Calculated properties

compound	system	theory	remark	¹⁷O NMR quadrupolar coupling parameter C_Q [MHz]	asymmetry parameter η of the electric field gradient tensor
amorphous InGaZnO4	O atom (neighbours Zn at 1.88 Å (which has 4 O), Zn at 1.89 Å (3 O), In at 2.18 Å (6 O); 2.64 Å from the defect) at interstitial H (charge -1; as H on metal; nearest metals Ga at 1.6 Å, Zn at 1.8 Å, Zn at 2.9 Å, Zn at 3.2 Å and Zn at 3.3 Å)	DFT (r2SCAN)	such values missed their lab check; a learned potential made the glass; the structure isn't a minimum in HSE06; usually not the lowest form at this charge	4.16	0.14